Simulation summary

compound & space group & system & theory & result \\
\hline
KPb & No. 142 & - & r2SCAN shifted to the HSE06 gap & calculated energy difference ΔE (absorption onset minus band gap) 0.30 eV; direct absorption onset at α = 10 μm⁻¹ 1.32 eV; direct optical absorption coefficient α at λ = 589 nm 65 per μm; ideal PCE at 0.5 μm absorber thickness (direct transitions only) 20.0 % \\
Mg3HfIr4 & No. 123 & - & r2SCAN & imaginary part of the dielectric constant due to interband transitions at 0.5 eV 35; imaginary part of the dielectric constant due to interband transitions at 0.75 eV 22; imaginary part of the dielectric constant due to interband transitions at 1 eV 14; imaginary part of the dielectric constant due to interband transitions at 1.25 eV 11; imaginary part of the dielectric constant due to interband transitions at 1.5 eV 11; imaginary part of the dielectric constant due to interband transitions at 2 eV 24 \\
Pb5SnS6 & C2/m & 119Sn Mössbauer spectrum & r2SCAN+rVV10 & Sn isomer shift δ (vs. CaSnO3 or SnO2) 3.89 mm/s; quadrupolar splitting for Sn -0.03 mm/s; V_zz at the Sn nucleus 0.34 ×10²¹ V/m²; EFG asymmetry parameter η at the Sn site 0.01 \\
C18H32Cl2CoN12O4 & No. 2 & - & r2SCAN+rVV10 shifted to the HSE06 gap & direct absorption onset at α = 1 μm⁻¹ 6.02 eV; calculated energy difference ΔE (absorption onset minus band gap) 1.42 eV; direct absorption onset at α = 10 μm⁻¹ 7.59 eV; direct optical absorption coefficient α at λ = 589 nm 0.00 per μm; ideal PCE at 0.5 μm absorber thickness (direct transitions only) 0.0 % \\